Sb_Ga point defect in suspended monolayer GaTe; rev-vdW-DF2 (remark: such values missed their lab check); transition level above valence band (0/-1) 1.63 eV; transition level below conduction band (0/-1) -0.18 eV; transition level relative to the vacuum level (0/-1) -3.87 eV; transition level above valence band (-1/-2) 2.07 eV; transition level below conduction band (-1/-2) -0.62 eV; transition level relative to the vacuum level (-1/-2) -3.43 eV
4H-silicon carbide in P6₃mc, #186, Ag_Si defect, hexagonal Si site, spin moment 2 μB in charge state +1 and 3 μB in charge state 0; HSE06; transition level above valence band (+1/0) 0.30 eV; transition level below conduction band (+1/0) 2.84 eV